Simulation summary

- In₃Ga₂As₃Sb₂ (R3m, no. 160), (112̄0) slab, 4.3 Å thick film: DFT (r2SCAN) mean NN distance 2.545 Å, film thickness (nucleus to nucleus) 3.250 Å, minimum nearest-neighbour distance 2.397 Å
- 4H-silicon carbide: PBEsol+D3 enthalpy of formation -0.27 eV atom⁻¹; vs experimental value: formation enthalpy = -66.6 kJ/mol (4H)